DFT results

TaNb2Se6 (C2/m, monoclinic), -3% biaxial strain in the (001) plane by DFT-PBEsol => density of states within about 0.2 eV of the Fermi energy 0.402 states/eV per atom
SiIn (P63mc) by DFT-PBE => density of states within about 0.2 eV of the Fermi energy 0.518 states/eV per atom, mean magnitude of the group velocity on the Fermi surface 7.258 10⁵ m/s, total energy with respect to the I-4m2 structure 56.09 meV/atom
AuAg3 (P63/mmc, hexagonal) by PBE+D4 (remark: doubtful) => density of states within about 0.2 eV of the Fermi energy 0.305 states/eV per atom
Au (Fm-3m) by DFT-PBEsol => density of states within about 0.2 eV of the Fermi energy 0.283 states/eV per atom, mean magnitude of the group velocity on the Fermi surface 13.39 10⁵ m/s, melting point 1078 K [experiment: melting point 1063 °C (ccp)]
Ti2CN (R-3m), +2% biaxial strain in the (0001) plane by RPBE => density of states within about 0.2 eV of the Fermi energy 0.328 states/eV per atom, mean magnitude of the group velocity on the Fermi surface 5.904 10⁵ m/s
Ag2NiSn (Fm-3m), at 6 GPa by DFT-PBEsol => density of states within about 0.2 eV of the Fermi energy 0.461 states/eV per atom, mean magnitude of the group velocity on the Fermi surface 7.075 10⁵ m/s
Au2PbPSb (Amm2, orthorhombic) by DFT-PBE => density of states within about 0.2 eV of the Fermi energy 0.393 states/eV per atom
La2Y2Si3 (P-6m2) by revTPSS => density of states within about 0.2 eV of the Fermi energy 0.956 states/eV per atom
Hf2ZrNbN4 (P3m1, trigonal), at 5 GPa by RPBE => density of states within about 0.2 eV of the Fermi energy 0.463 states/eV per atom
TiAl (P-6m2, hexagonal) by AM05 => density of states within about 0.2 eV of the Fermi energy 1.216 states/eV per atom, mean magnitude of the group velocity on the Fermi surface 3.018 10⁵ m/s, maximum site-projected spin moment 0.000 μB
Ca3In (Fm-3m), -1% biaxial strain in the (001) plane by SCAN => density of states within about 0.2 eV of the Fermi energy 0.688 states/eV per atom, mean magnitude of the group velocity on the Fermi surface 4.226 10⁵ m/s
Zr2CTe (P63/mmc, hexagonal) by DFT-PBEsol => density of states within about 0.2 eV of the Fermi energy 0.237 states/eV per atom